Calculated properties

At the r2SCAN level, AlGa7Ge4O20 (space group P2) shows a mean distance from Ga to its 5 nearest neighbours of 1.947 Å and a mean distance from Al to its 5 nearest neighbours of 1.918 Å.
According to SCAN+rVV10, Y-site Hf (Hf_{Y}) in YLa2Mg5 (space group C2/m, #12) (1 of 4 replaced) (remark: doubtful: it includes the strain energy of another functional's geometry) has a substitution energy of 1.17 eV.